4H-SiC, pair made of Si-site Mg and Si-site Sc, 4H host, -1 charge state, spin-1 center at hexagonal and quasi-cubic Si sites, symmetry close to C1 by PBEsol on HSE06 geometries (remark: the ground state is unsure) -> total spin-up minus spin-down population of the C atoms 1.73 electrons, total spin-up minus spin-down population of the Mg atoms 0.07 electrons, total spin-up minus spin-down population of the Sc atoms 0.08 electrons, total spin-up minus spin-down population of the Si atoms 0.12 electrons